Calculated properties

r2SCAN molecular dynamics predicts that the O knock-on in HfO2 (monoclinic baddeleyite, a < b < c, β = 99°, bonded to 4 Hf, 192-atom supercell at 0 K, recoil along [-0.2 -0.29 -1], 33° from pointing at a bonded neighbour, impact parameter 0.9 Å to the O atom 2.5 Å ahead) (remark: not checked against measurements) has an E_stored (relaxed defects, E_PKA = 42.8 eV) of 5.73 eV. hybrid DFT (HSE06) predicts that substitutional gallium (Ga_Hf) near the interface in an amorphous HfO2-on-InGa3Zn2O8 stack, both layers amorphous (6-coordinated site (all O) in amorphous HfO2, 0.8 Å away from interface 2) (remark: one site in one model; a metastable level; involves a charge at which the stack's own anions bond to each other; this method missed its lab check) has a thermodynamic charge-state transition energy (+1/0) measured from the valence band top of amorphous InGa3Zn2O8 of 1.80 eV, a trap depth below the conduction band of amorphous InGa3Zn2O8, +1/0 transition of 1.06 eV, a thermodynamic charge-state transition energy (+1/0) measured from the valence band top of amorphous HfO2 of 1.73 eV and a trap depth below the conduction band of amorphous HfO2, +1/0 transition of 3.83 eV. harmonic transition-state theory on optB88-vdW//rev-vdW-DF2 gives the reaction HCl* → Cl* + H* on Al/Cu-terminated η2-CuAl(001) (axes b < c < a) (remark: the same calculation in rev-vdW-DF2 missed its lab check on barriers) a log10 kf(200 °C) in s⁻¹ of 12.2, a log10 kf(300 °C) in s⁻¹ of 12.2, a log10 kf(400 °C) in s⁻¹ of 12.2, a log₁₀(k_−1/s⁻¹), reverse step, per site with θ = 1 for each reacting adsorbate, T = 300 °C of -3.1 and a log10 of the reactive sticking coefficient at 300 °C of -0.1. PBE0-D3(BJ) on r2SCAN+rVV10 geometries predicts that the reaction B-N + H2S → B-SH + H-N of one molecule with one B-N bond in sp²-bonded a-BN (for cleavage of one 1.48 Å bond chosen for its low transition- and final-state energies, with attack on B bound to 3 N and the leaving N bridging 3 B at 102° and 143° to the cleaved bond) (remark: barely checked against measurements; the glass is a bond-switching model; probably about 0.2 eV too low, to judge by coupled cluster on molecules; the highest of 2 saddles) has an energy of the activated complex relative to the free gas and the bare glass of 0.09 eV and an ETS − E(lowest state of the molecule beside the bond) of 0.59 eV. r2SCAN+rVV10 gives wurtzite GaN with Gd on 33.3% of the cation sites ((0001) film at -1% biaxial strain, one quasi-random Ga32Gd16N48 cell, uniform polarization reversal through the layered hexagonal structure) (remark: 4f levels left out) a volume per cation at the transition state of 27.22 Å^3, a c/a at the transition state of 1.642 and a calculated energy gap (at the transition state) of 1.59 eV. rev-vdW-DF2 predicts that the band of the Si-H stretch of SiH bonded to two Cl and Ge (one mode per cell) at the reacting site after the step SiH2Cl2(g) → SiHCl2* + H* (at two bonded surface atoms (bare Ge and bare Ge)) on Ge(110) with adsorbed H covering the rest of the surface (in-plane cell area of 1.4 nm²) (remark: not checked against measurements; the product may have lower forms) has an IR intensity per cell with the field normal to the surface of 0.1 km/mol. a mean-field microkinetic model on RPBE//rev-vdW-DF2 (worse than guessing on published processes) gives thermal ALD of NiAl on Al-terminated NiAl(100) from Ni(iPr-dad)2, then Al(CH3)3, then H2 (doses: 10 Pa for 2 s then 100 Pa for 10 s then 100 Pa for 10 s, with 5 s purges, iPr-dad: 1,4-diisopropyl-1,4-diazabutadiene) (remark: this model missed its lab check; the model has no sink for the precursor's carbon, so any that stays limits growth; no growth of NiAl; that may be false, as this functional puts deposition too far uphill) a net per-cycle Al growth at 100 °C of 0.00 atoms/nm² and a net per-cycle Ni growth at 100 °C of 0.00 atoms/nm². HSE06 ΔSCF on r2SCAN geometries gives the (Ge_Al + Sc_Al) complex in AlN (charge -1, atom: N with 3 Al at 1.89 to 1.90 Å and 1 Ge at 1.99 Å, 2.0 Å from the defect) (remark: such values missed their lab check) a N 1s core-level shift (CLS) referenced to the ideal bulk crystal of -0.27 eV.